Computed values

- PdAuBi (Cmcm): hybrid DFT (HSE06) calculated band gap with spin-orbit coupling 0.00 eV
- HfMn2Co9 (R-3m): DFT (r2SCAN) calculated band gap with spin-orbit coupling 0.00 eV
- TiCoRuSn (F-43m): DFT (r2SCAN) calculated band gap with spin-orbit coupling 0.00 eV
- CaRh6Sn6 (Immm): DFT (r2SCAN) calculated band gap with spin-orbit coupling 0.00 eV
- LaPd6Bi (P4/mmm): hybrid DFT (HSE06) calculated band gap with spin-orbit coupling 0.00 eV
- MgSn2Bi (P21/m): hybrid DFT (HSE06) calculated band gap with spin-orbit coupling 0.00 eV
- Zr6PtBi (Pm-3): DFT (r2SCAN) calculated band gap with spin-orbit coupling 0.00 eV
- Ca8Pt2Zn (Cm): DFT (r2SCAN) calculated band gap with spin-orbit coupling 0.00 eV
- LaAu12Al6 (R-3m): DFT (r2SCAN) calculated band gap with spin-orbit coupling 0.00 eV
- La6Ge2BiSe3 (C2/m): r2SCAN+rVV10 calculated band gap with spin-orbit coupling 0.00 eV
- BaPd2InSb (P4/nmm): DFT (r2SCAN) calculated band gap with spin-orbit coupling 0.00 eV
- Hf3Ru4Sn (Pmmm): hybrid DFT (HSE06) calculated band gap with spin-orbit coupling 0.00 eV